Calculated properties

P substituting for Si at the (101) twin boundary in C54 TiSi2 (substituting for Si 2.0 Å from the boundary plane, one solute atom per 0.80 nm², with a the shortest axis and c the longest) was studied in r2SCAN meta-GGA (remark: not checked against measurements), where its solute segregation energy, referenced to a substitutional site in bulk TiSi$_2$ (negative values favour segregation) equals 0.20 eV.